Computed values

| Crystal | Space group | System | Theory | Remark | Result |
|---|---|---|---|---|---|
| MgHgSe2 | I-42d | (110) surface, 6.4 Å film | HSE12 | - | EA 3.7 eV |
| Cs2HfF4Cl2 | C2/m | neutral V(Cl) center, 36-atom cell, from the pure elements | hybrid DFT (HSE06) | - | formation energy 4.5 eV |
| Sc4FeCo3 | I4/mmm | Ga(Co) center (site 1 of 2), 1 in 12 | AM05 | doubtful: it includes the strain energy of another functional's geometry | substitution energy -0.4 eV |
| HfGe5N8 | R-3m | neutral N vacancy (next to 4 Ge), 28-atom cell, from the pure elements | r²SCAN+SOC | - | formation energy 2.9 eV |
| FeRhPd (110) surface | P4/nmm | 7.6 Å film | DFT (PBEsol) | - | workfunction 4.9 eV |
| BeZnS2 (100) surface | Pna2_1 | 12.4 Å film | DFT (PBEsol) | - | valence band maximum below the vacuum level 6.2 eV |
| titanium trialuminide (TiAl3) | I4/mmm | - | vdW-DF3-opt1 | - | D(E) averaged from about 0.4 eV below to about 0.4 eV above E_F 0.388 states/eV per atom |
| Ta2Pt3S2Se8 | C2/m | sheet, 1 layer | N12 | doubtful: it includes the strain energy of another functional's geometry | enthalpy of formation -0.5 eV/atom |
| Hf2TiSnTe2S6 | Pm | - | HSEsol | - | calculated E_g 0.0 eV |
| MgAuZn2 | I4/mmm | Al(Zn) center, 1 in 16 | DFT (r2SCAN) | - | D(E) averaged from about 0.4 eV below to about 0.4 eV above E_F 0.235 states/eV per atom |
| RhNiAl2 | P4/mmm | Si(Al) center (site 1 of 2), 1 in 12 | DFT (r2SCAN) | - | substitution energy 0.8 eV |
| Y2RhSi2 (100) surface | P4/mbm | 13.0 Å film | N12 | - | workfunction 3.1 eV |